We ran DFT-PBEsol on Sc<sub>6</sub>Sn<sub>2</sub>N in Fm-3m and found that its density of states within about 0.4 eV of the Fermi level is 1.044 states/eV per atom.

When La<sub>2</sub>Cu<sub>4</sub>AlSn<sub>3</sub> in C222 is calculated with hybrid DFT (HSE06), the density of states within about 0.4 eV of the Fermi level is 0.321 states/eV per atom.

When Ca<sub>2</sub>Pd<sub>3</sub>Si in R-3m is calculated with hybrid DFT (HSE06), the density of states within about 0.4 eV of the Fermi level is 0.241 states/eV per atom.

When a zirconium-on-titanium substitution (Zr<sub>Ti</sub>) in Ti<sub>2</sub>MoSb in P4/mmm (1 in every 16 substituted) is calculated with hybrid DFT (HSE06), the density of states within about 0.4 eV of the Fermi level is 0.503 states/eV per atom.

When Si substituting for Al (next to 3 Ir, 2 Ni and 3 Rh) in IrRhNiAl3 in P3m1 (1 in 18) is calculated with mBEEF, the density of states within about 0.4 eV of the Fermi level is 0.502 states/eV per atom.

We ran r²SCAN+rVV10 on a nickel-on-copper substitution (Ni<sub>Cu</sub>) in BaCu<sub>2</sub>Al<sub>3</sub> in Cmcm (1 in every 8 substituted) and found that its density of states within about 0.4 eV of the Fermi level is 0.293 states/eV per atom.

We ran rVV10 on an aluminum-on-tin substitution (Al<sub>Sn</sub>) in ordered Sn<sub>0.125</sub>Si<sub>0.875</sub> in P2<sub>1</sub>/m (1 in every 8 substituted) and found that its density of states within about 0.4 eV of the Fermi level is 0.132 states/eV per atom.

When a zinc-on-platinum substitution (Zn<sub>Pt</sub>) in tetragonal Pt<sub>2</sub>Si (1 in every 16 substituted) is calculated with AM05, the density of states within about 0.4 eV of the Fermi level is 0.326 states/eV per atom.

When a lead-on-germanium substitution (Pb<sub>Ge</sub>) (4-fold site) in Ca<sub>2</sub>PtGe<sub>2</sub> in C2/m (1 in every 12 substituted) is calculated with DFT-PBEsol, the density of states within about 0.4 eV of the Fermi level is 0.431 states/eV per atom.

When ordered La<sub>4</sub>Ge<sub>2.5</sub>Sn<sub>0.5</sub> in I-4 is calculated with r²SCAN+SOC, the density of states within about 0.4 eV of the Fermi level is 0.396 states/eV per atom.

We ran SCAN+rVV10 on LaScRhSi2 in I-4m2 and found that its density of states within about 0.4 eV of the Fermi level is 0.407 states/eV per atom.

We ran hybrid DFT (HSE06) on Ca<sub>2</sub>MgPt<sub>4</sub>Sn<sub>3</sub> in P-4m2 and found that its density of states within about 0.4 eV of the Fermi level is 0.421 states/eV per atom.

We ran DFT (r2SCAN) on an yttrium-on-hafnium substitution (Y<sub>Hf</sub>) (7-fold site) in Hf<sub>5</sub>AgSn<sub>3</sub> in P6<sub>3</sub>/mcm (1 in every 20 substituted) and found that its density of states within about 0.4 eV of the Fermi level is 0.639 states/eV per atom.

When Cd<sub>3</sub>SnS<sub>4</sub> in P4/mmm is calculated with HISS, the density of states within about 0.4 eV of the Fermi level is 0.044 states/eV per atom.

When a tin-on-aluminum substitution (Sn<sub>Al</sub>) (site 1 of 3) in WAl<sub>5</sub> in P6<sub>3</sub>22 (1 in every 30 substituted) is calculated with hybrid DFT (HSE06), the density of states within about 0.4 eV of the Fermi level is 0.177 states/eV per atom.

When a phosphorus-on-carbon substitution (P<sub>C</sub>) (site 1 of 4) in ordered Hf<sub>0.875</sub>Ti<sub>0.125</sub>C in P4/mmm (1 in every 16 substituted) is calculated with hybrid DFT (HSE06), the density of states within about 0.4 eV of the Fermi level is 0.110 states/eV per atom.

When Mg<sub>9</sub>In<sub>2</sub>Sn in P4/mmm is calculated with rev-vdW-DF2, the density of states within about 0.4 eV of the Fermi level is 0.390 states/eV per atom.

When a palladium-on-molybdenum substitution (Pd<sub>Mo</sub>) in Cr3Si-type Mo<sub>3</sub>Pt (with 2.08% palladium) is calculated with DFT-PBEsol (remark: doubtful), the density of states within about 0.4 eV of the Fermi level is 0.978 states/eV per atom.

We ran DFT (r2SCAN) on ZrAu<sub>2</sub>Ga in Fm-3m and found that its density of states within about 0.4 eV of the Fermi level is 0.332 states/eV per atom.

We ran DFT (r2SCAN) on a neutral zirconium vacancy defect (Vac<sub>Zr</sub>) in Hf<sub>2</sub>Zr<sub>3</sub>Sb<sub>3</sub> in P6<sub>3</sub>/mcm (supercell size: 32 atoms) and found that its density of states within about 0.4 eV of the Fermi level is 0.668 states/eV per atom.

We ran DFT-PBEsol on a silver-on-nickel substitution (Ag<sub>Ni</sub>) (site 3 of 4) in Fe<sub>3</sub>Co<sub>2</sub>Ni<sub>7</sub> in Pm (1 in every 14 substituted) and found that its density of states within about 0.4 eV of the Fermi level is 0.822 states/eV per atom, its spin polarisation near the Fermi level is -50.76 %, its net spin moment of the cell is 30.68 μB and its largest spin moment on one atom is 2.801 μB.

When a nitrogen-on-oxygen substitution (N<sub>O</sub>) (next to 4 La) in La<sub>2</sub>Mo<sub>2</sub>O<sub>7</sub> in I4<sub>1</sub>/amd (1 in every 28 substituted) is calculated with DFT-PBEsol, the density of states within about 0.4 eV of the Fermi level is 0.345 states/eV per atom, the spin polarisation near the Fermi level is 76.38 %, the net spin moment of the cell is 14.98 μB and the largest spin moment on one atom is 1.187 μB.

We ran rSCAN on MgLa<sub>14</sub>Bi in P4/mmm and found that its density of states within about 0.4 eV of the Fermi level is 1.360 states/eV per atom.

When AlB2-type ZrB<sub>2</sub> is calculated with LDA (VWN), the density of states within about 0.4 eV of the Fermi level is 0.106 states/eV per atom.